DFT results

We ran HSE06 hybrid DFT on interstitial H in the SiO2/Si(111) interface region (3.4 Å into the amorphous SiO2 from interface 1, bonded to 1 O at charge +1, bonded to 1 Si at charge -1, Fermi level at the VBM of Si, against H2 molecules) (remark: one site in one model; not checked against measurements) and found that its ΔEf, charge state +1 is 0.43 eV. When atomic H adsorbed on Si-terminated MnP-type RhSi(011) (axes b < a < c) precovered with 15.2 Si per nm² (1.58 nm² cell) is calculated with rev-vdW-DF2 (remark: this method missed its lab check on clean surfaces), the formation energy referenced to gas-phase H2 is -0.47 eV and the change in E_ads with respect to the pristine surface (positive = less strongly bound) is -0.19 eV. We ran HSE06 hybrid DFT on interstitial H near the interface of Al2O3 on cation-terminated In0.5Ga0.5As(001) (0.1 Å into the amorphous Al2O3 from interface 1, the upper cation-terminated (001) face of In0.5Ga0.5As against Al2O3, bonded to 1 O at charge +1, bonded to 1 O at charge -1, Fermi level at the VBM of In0.5Ga0.5As, against H2 molecules) (remark: one site in one model; not checked against measurements) and found that its ΔEf, charge state +1 is -0.67 eV. When H adatom on the Mo(321) surface with an initial Br areal density of 6.3 nm⁻² (1.11 nm² cell) is calculated with r2SCAN+rVV10//rev-vdW-DF2 (remark: the same calculation in rev-vdW-DF2 missed its lab check on clean surfaces), the formation energy referenced to gas-phase H2 is -0.76 eV and the change in E_ads with respect to the pristine surface (positive = less strongly bound) is 0.13 eV.